According to DFT (r2SCAN), GaAlNi4Ti2 (space group #123) has a calculated band gap of 0.0 eV.

At the DFT-LDA level, SnTe2 (space group P63mc) shows a density of states within about 0.2 eV of the Fermi level of 0.532 states/eV per atom.

According to hybrid DFT (HSE06), BaKP (space group #216) ((110) plane strained biaxially by +1.2%) has a volume of 38 Å³/atom.

According to DFT (r2SCAN), CuCsAs (space group #12) (under biaxial strain of -1.5% in the (100) plane, other dimensions fixed) (remark: doubtful: the k-mesh, or the interpolation on it, may be too coarse) has an energy relative to the unstrained cell of 3.355 meV/atom and a mean in-plane stress, positive in tension of -1.071 GPa.

According to DFT (PBEsol), Zn6CdTe7 (space group #160) has a calculated smallest direct gap of 0.923 eV.

At the DFT (PBEsol) level, CdMgSi2As4 (space group #40) shows a volume of 24 Å³/atom.

At the SevenNet-0+D3(BJ) (machine-learned potential) level, Mn2Mg2S3Se (space group #8) shows a volume of 22 Å³/atom.

According to rVV10, TiCl2 (space group Fmm2) (+0.5% biaxial strain in the (010) plane) (remark: doubtful) has a hole mass (harmonic mean over directions) of 1.429 m_e.

At the MACE-MPA-0 (machine-learned potential) level, bcc silver (uniaxial strain ∥ [001]: +3.6%) shows an energy relative to the unstrained cell of -0.786 meV/atom and a uniaxial stress, positive in tension of -0.469 GPa.

According to PET-OMat-S (machine-learned potential), a freestanding sheet of SnZrSSe3 has an energy of formation of -0.8 eV/atom.

According to PET-OMAD-S (machine-learned potential), Zn2CdMgS4 (space group #121) ((001) plane strained biaxially by +1.5%) has a volume of 22 Å³/atom.

According to SG4, Nb5Ga2C3 (space group R-3m) has a volume of 13 Å³/atom.